{"formula": "amorphous HfO2 with 6.7 F per nm²", "case": "ligand transfer F* + SiHCl(CH3)2 → Cl* + SiHF(CH3)2, which hands Cl to a top Hf atom (originally bonded to 5 F and 1 O), 1.19 nm² cell", "xc": "r2SCAN+rVV10", "remark": "this method missed its lab check on barriers; a higher saddle may lie on the way; a more strongly bound state lies off this path; one patch of a glass that a learned potential made; the barrier may be largely the molecule's release from another site; the surface is metastable, as it has a lower form", "Ea,overall (largest rise from any state to a later one, incl. desorption) [eV]": 1.04}
{"formula": "inward hopping of O atoms at the TiSi(210) surface with Si/Ti termination", "case": "axes b < c < a, the most weakly bound atom of an adsorbed layer of 5.1 O atoms/nm² (5 per cell), with the others left on the surface, from its most stable site on the surface to that up to 2.15 Å deep", "xc": "rev-vdW-DF2", "remark": "not checked against measurements; the saddle leads to a state with a displaced host atom", "effective barrier for the overall process, ZPE not included [eV]": 1.69, "ZPE correction to the activation energy [eV]": -0.03, "ν0(300 °C) [s⁻¹]": 7.4e+12}
{"formula": "Ru(10-10) with 1.1 Cl per nm² on its terrace", "case": "etch step *RuCl3 + *Cl → RuCl4(g) (the Ru is an adatom, and takes Cl from the terrace), 0.92 nm² cell", "xc": "RPBE//r2SCAN+rVV10", "remark": "not checked against measurements; a structure isn't fully relaxed; its electronic state is in doubt; r2SCAN+rVV10's magnetism here may be an artefact; the open-shell product is less sure", "Ea,overall (largest rise from any state to a later one, incl. desorption) [eV]": 6.01}
{"formula": "fluorinated wurtzite ZnO (10-10) surface with an F coverage of 11.9 nm⁻²", "case": "ligand transfer F* + B(CH3)3 → CH3* + BF(CH3)2, which hands CH3 to a top Zn atom (originally bonded to 4 F and 1 O), 1.34 nm² cell", "xc": "HSE06-D3(BJ)//r2SCAN+rVV10", "remark": "r2SCAN+rVV10 missed its lab check on barriers; a more strongly bound state lies off this path; the surface is metastable, as it has a lower form", "Ea,overall (largest rise from any state to a later one, incl. desorption) [eV]": 0.64}
{"formula": "hydroxylated α-Al2O3 (0001) with a bridging OH density of 15.3 nm⁻²", "case": "reaction O-H* + O-Zn(OH)* → (O)2Zn* + H2O (condensation; following O-H* + ZnMe2 → O-ZnMe* + CH4 and then O-ZnMe* + H2O → O-Zn(OH)* + CH4; the grafted Zn is bonded to one O and two OH of the surface), 1.37 nm² cell", "xc": "r2SCAN+rVV10", "remark": "not checked against measurements; the path ends above the lowest product, and the step's own rise may be far lower", "overall ΔE‡ including the desorption step (greatest rise from any state to any that follows it) [eV]": 2.34}
{"formula": "fluorine diffusion from below toward the Rh(110) surface", "case": "1.6 F atoms/nm², from its most stable site up to 2.15 Å deep to that on the surface", "xc": "BEEF-vdW on rescaled rev-vdW-DF2 geometries", "remark": "not checked against measurements; a host atom moved far off its site; the saddle leads to a state with a displaced host atom", "effective barrier for the overall process, ZPE not included [eV]": 0.31}
{"formula": "hydroxyl-terminated β-Ga2O3(010), 5.8 terminal OH and 5.8 bridging OH per nm²", "case": "reaction OH* + N2H4 → NHNH2* + H2O (surface group's replacement), 1.37 nm² cell", "xc": "ωB97M-V//r2SCAN+rVV10", "remark": "not checked against measurements; the barrier may be largely the molecule's release from another site; the path ends above the lowest product, and the step's own rise may be far lower", "Ea,overall incl. desorption (largest energy increase from any state to a later one) [eV]": 2.12}
{"formula": "α-AlF3(11-20)", "case": "ligand transfer F* + AlCl(CH3)2 → CH3* + AlFCl(CH3), which hands CH3 to a top Al atom (originally bonded to 5 F), 1.39 nm² cell", "xc": "ωB97M-V//r2SCAN+rVV10", "remark": "r2SCAN+rVV10 missed its lab check on barriers; a higher saddle may lie on the way; a lower path may exist; a more strongly bound state lies off this path", "Ea,overall (largest rise from any state to a later one, incl. desorption) [eV]": 2.37}
{"formula": "ScF3(100) at its sixfold site", "case": "ligand transfer F* + SiCl2(CH3)2 → Cl* + SiFCl(CH3)2, which hands Cl to a top Sc atom (originally bonded to 6 F), 1.62 nm² cell", "xc": "HSE06-D3(BJ)//r2SCAN+rVV10", "remark": "r2SCAN+rVV10 missed its lab check on barriers; a lower path may exist; a more strongly bound state lies off this path; other bonds change too; the barrier may be largely the molecule's release from another site; the saddle covers only part of the step", "Ea,overall (largest rise from any state to a later one, incl. desorption) [eV]": 1.00}
{"formula": "outward diffusion of B on Si-terminated TiSi2 (C49) (021)", "case": "axes a < c < b, 1.2 B atoms/nm², from its most stable site 2.37 to 4.73 Å deep to that up to 2.37 Å deep", "xc": "r2SCAN+rVV10 on rescaled rev-vdW-DF2 geometries", "remark": "not checked against measurements; the real surface would probably be partly covered by its own adatoms; a host atom moved far off its site; the saddle leads to a state with a displaced host atom", "effective barrier for the overall process, ZPE not included [eV]": 1.33}
{"formula": "near-surface outward diffusion of atomic C in the Al-terminated Al3Ti(110) slab", "case": "1.4 C atoms/nm², from its most stable site up to 2.15 Å deep to that on the surface", "xc": "r2SCAN+rVV10 on rescaled rev-vdW-DF2 geometries", "remark": "not checked against measurements", "effective barrier for the overall process, ZPE not included [eV]": 1.66}
{"formula": "β-Si3N4(0001) with respective NH2 and NH surface densities of 6.0 and 6.0 nm⁻²", "case": "reaction N-H* + N-Ga(NH2)2* → (N)2Ga(NH2)* + NH3 (condensation; following N-H* + GaMe3 → N-GaMe2* + CH4 and then N-GaMe2* + NH3 → N-GaMe(NH2)* + CH4 and then N-GaMe(NH2)* + NH3 → N-Ga(NH2)2* + CH4; the grafted Ga is bonded to one N and one NH2 of the surface), 1.50 nm² cell", "xc": "HSE06-D3(BJ)//r2SCAN+rVV10", "remark": "not checked against measurements; a higher saddle may lie on the way; the path ends above the lowest product, and the step's own rise may be far lower; the saddle covers only part of the step", "overall ΔE‡ including the desorption step (greatest rise from any state to any that follows it) [eV]": 0.98}
{"formula": "α-cristobalite SiO2(101) with 4.9 single silanols per nm²", "case": "reaction O-H* + Mn(EtCp)2 → O-Mn(EtCp)* + EtCpH (first ligand exchange), 1.63 nm² cell", "xc": "HSE06-D3(BJ)//r2SCAN+rVV10", "remark": "r2SCAN+rVV10 missed its lab check on barriers; a higher saddle may lie on the way; a spin crossing wasn't calculated; the path ends above the lowest product, and the step's own rise may be far lower", "Ea,overall incl. desorption (largest energy increase from any state to a later one) [eV]": 1.09}
{"formula": "clean (001) facet of m-WO3", "case": "etch step *OH + *OH → *O + H2O(g) (H2O forming from OH and a neighbouring OH; once the site has reacted with 2 HF), 1.08 nm² cell", "xc": "HSE06-D3(BJ)//r2SCAN+rVV10", "remark": "not checked against measurements; a better way to the gas may need less; the initial surface may have a lower form", "Ea,overall (largest rise from any state to a later one, incl. desorption) [eV]": 2.02}
{"formula": "inward migration of atomic nitrogen at the (100) surface of tungsten", "case": "1.2 N atoms/nm², from its most stable site on the surface to that up to 2.15 Å deep", "xc": "BEEF-vdW on rescaled rev-vdW-DF2 geometries", "remark": "the same calculation in rev-vdW-DF2 missed its lab check", "effective barrier for the overall process, ZPE not included [eV]": 4.57}
{"formula": "bare Si(100), with buckled dimers (p(2×2))", "case": "reaction HfCp(NMe2)3 → Hf(C5H5)(NMe2)2* + NMe2* (dissociative adsorption), 1.18 nm² cell", "xc": "RPBE//r2SCAN+rVV10", "remark": "r2SCAN+rVV10 missed its lab check on barriers; a barrierless path may exist; a higher saddle may lie on the way; a lower path may exist; the saddle covers only a later part of the step", "max(Ej − Ei) over all states i and later states j of the reaction path [eV]": 0.08}
{"formula": "amorphous AlOF model", "case": "ligand transfer F* + SiCl(CH3)3 → Cl* + SiF(CH3)3, which hands Cl to a top Al atom (originally bonded to 4 F and 2 O), 1.39 nm² cell", "xc": "r2SCAN+rVV10", "remark": "this method missed its lab check on barriers; a more strongly bound state lies off this path; one site of one small amorphous model; the starting site has a lower form", "Ea,overall (largest rise from any state to a later one, incl. desorption) [eV]": 1.29}
{"formula": "inward hopping of Cl atoms at the CoSi(100) surface with Co/Si termination", "case": "1.3 Cl atoms/nm², from its most stable site on the surface to that 2.15 to 4.3 Å deep", "xc": "RPBE on rescaled rev-vdW-DF2 geometries", "remark": "not checked against measurements; a lower route may have been missed; the saddle leads to a state with a displaced host atom", "effective barrier for the overall process, ZPE not included [eV]": 9.72}
{"formula": "inward diffusion of F at the Si-terminated tetragonal WSi2(112) surface", "case": "the most weakly bound atom of an adsorbed layer of 4.8 F atoms/nm² (4 per cell), with the others left on the surface, from its most stable site on the surface to that up to 2.15 Å deep", "xc": "BEEF-vdW on rescaled rev-vdW-DF2 geometries", "remark": "not checked against measurements; the saddle leads to a state with another adatom moved", "effective barrier for the overall process, ZPE not included [eV]": 5.13}
{"formula": "(100) facet of LiF", "case": "ligand transfer F* + BF2Cl → Cl* + BF3, which hands Cl to a top Li atom (originally bonded to 5 F), 1.18 nm² cell", "xc": "ωB97M-V//r2SCAN+rVV10", "remark": "r2SCAN+rVV10 missed its lab check on barriers; a lower path may exist; the product has a lower form; the saddle may be that of another motion", "Ea,overall (largest rise from any state to a later one, incl. desorption) [eV]": 2.21}
{"formula": "near-surface outward diffusion of atomic H in the Si-terminated ZrSi2(021) slab", "case": "axes c < a < b, the most weakly bound atom of an adsorbed layer of 9.8 H atoms/nm² (6 per cell), with the others left on the surface, from its most stable site up to 2.58 Å deep to that on the surface", "xc": "r2SCAN+rVV10 on rescaled rev-vdW-DF2 geometries", "remark": "not checked against measurements", "effective barrier for the overall process, ZPE not included [eV]": 0.24}
{"formula": "(0001) facet of LaF3", "case": "ligand transfer F* + AlCl(CH3)2 → Cl* + AlF(CH3)2, which hands Cl to a top La atom (originally bonded to 9 F; already with 2 Cl in place of as many F), 1.33 nm² cell", "xc": "RPBE//r2SCAN+rVV10", "remark": "r2SCAN+rVV10 missed its lab check on barriers; a higher saddle may lie on the way; a lower path may exist; a more strongly bound state lies off this path; the saddle may be that of another motion", "Ea,overall (largest rise from any state to a later one, incl. desorption) [eV]": 0.65}
{"formula": "H-terminated Ge(110) (one H per surface Ge atom)", "case": "etch step (*Ge)(*GeH)2Ge• + Br2(g) → (*Ge)(*GeH)2GeBr + Br(g) (the dangling bond taking Br from Br2), 1.36 nm² cell", "xc": "RPBE//r2SCAN+rVV10", "remark": "r2SCAN+rVV10 missed its lab check on barriers; no saddle was found; semilocal DFT tends to lower or remove radicals' barriers; the barrier from the intact adsorbed state is unknown", "effective activation energy Ea,eff (largest rise from any state to any subsequent state, desorption included) [eV]": 0.46}
{"formula": "inward migration of F at the RuAl(100) surface with Al termination", "case": "the most weakly bound atom of an adsorbed layer of 9.8 F atoms/nm² (7 per cell), with the others left on the surface, from its most stable site on the surface to that up to 2.15 Å deep", "xc": "r2SCAN+rVV10 on rescaled rev-vdW-DF2 geometries", "remark": "not checked against measurements; the saddle leads to a state with another adatom moved", "effective barrier for the overall process, ZPE not included [eV]": 2.57}
{"formula": "inward diffusion of Cl at the Si/Ti-terminated Ti5Si3(0001) surface", "case": "2.1 Cl atoms/nm², from its most stable site on the surface to that up to 2.15 Å deep", "xc": "BEEF-vdW on rescaled rev-vdW-DF2 geometries", "remark": "not checked against measurements", "effective barrier for the overall process, ZPE not included [eV]": 4.09}
{"formula": "F migration toward the Ni/Si-terminated (010) face of NiSi from just beneath it", "case": "axes b < a < c, the most weakly bound atom of an adsorbed layer of 5.2 F atoms/nm² (3 per cell), with the others left on the surface, from its most stable site 2.15 to 4.3 Å deep to that up to 2.15 Å deep", "xc": "BEEF-vdW on rescaled rev-vdW-DF2 geometries", "remark": "not checked against measurements; a whole plane shifted sideways, so it may depend on the slab's size", "effective barrier for the overall process, ZPE not included [eV]": 0.84}
{"formula": "nitrogen diffusion from below toward the Mo(100) surface", "case": "the most weakly bound atom of an adsorbed layer of 5.0 N atoms/nm² (4 per cell), with the others left on the surface, from its most stable site 2.15 to 4.3 Å deep to that up to 2.15 Å deep", "xc": "r2SCAN+rVV10 on rescaled rev-vdW-DF2 geometries", "remark": "not checked against measurements", "effective barrier for the overall process, ZPE not included [eV]": 2.30}
{"formula": "outward diffusion of H at the Si-terminated hexagonal MoSi2(10-11) surface", "case": "the most weakly bound atom of an adsorbed layer of 9.8 H atoms/nm² (7 per cell), with the others left on the surface, from its most stable site 2.15 to 4.3 Å deep to that up to 2.15 Å deep", "xc": "rev-vdW-DF2", "remark": "not checked against measurements", "effective barrier for the overall process, ZPE not included [eV]": 0.38, "ZPE correction to the activation energy [eV]": -0.02, "ν0(300 °C) [s⁻¹]": 9.9e+12}
{"formula": "amorphous HfF4 model", "case": "ligand transfer F* + Al(CH3)3 → CH3* + AlF(CH3)2, which hands CH3 to a top Hf atom (originally bonded to 6 F), 1.39 nm² cell", "xc": "ωB97M-V//r2SCAN+rVV10", "remark": "r2SCAN+rVV10 missed its lab check on barriers; a higher saddle may lie on the way; a lower path may exist; a more strongly bound state lies off this path; one site of one small amorphous model", "Ea,overall (largest rise from any state to a later one, incl. desorption) [eV]": 1.81}
{"formula": "near-surface outward diffusion of atomic N in the Si-terminated NbSi2(10-12) slab", "case": "1.0 N atoms/nm², from its most stable site up to 2.15 Å deep to that on the surface", "xc": "RPBE on rescaled rev-vdW-DF2 geometries", "remark": "not checked against measurements", "effective barrier for the overall process, ZPE not included [eV]": 0.46}
{"formula": "inward diffusion of B at the Co/Si-terminated CoSi2(110) surface", "case": "1.2 B atoms/nm², from its most stable site on the surface to that up to 2.15 Å deep", "xc": "RPBE on rescaled rev-vdW-DF2 geometries", "remark": "not checked against measurements", "effective barrier for the overall process, ZPE not included [eV]": 0.42}
{"formula": "sulfur diffusion from below toward the Nb(110) surface", "case": "1.6 S atoms/nm², from its most stable site up to 2.15 Å deep to that on the surface", "xc": "rev-vdW-DF2", "remark": "not checked against measurements; a host atom moved far off its site", "effective barrier for the overall process, ZPE not included [eV]": 0.21, "ZPE correction to the activation energy [eV]": -0.02, "ν0(300 °C) [s⁻¹]": 8.1e+12}